DD-RSH-CAM with spin-orbit coupling run on lithium strontium phosphide (LiSrP) (P63/mmc) finished: calculated excess of the least direct gap over the band gap by DD-RSH-CAM = 0.11 eV
DD-RSH-CAM run on B4O3N2 (P21/m) finished: calculated excess of the least direct gap over the band gap by DD-RSH-CAM = 0.07 eV
DD-RSH-CAM with spin-orbit coupling run on lithium beryllium zinc arsenide (Li3Be2ZnAs3) (P3m1) finished: calculated excess of the least direct gap over the band gap by DD-RSH-CAM = 1.38 eV
DD-RSH-CAM with spin-orbit coupling run on sodium strontium phosphide (NaSrP) (P-62m) finished: calculated excess of the least direct gap over the band gap by DD-RSH-CAM = 0.00 eV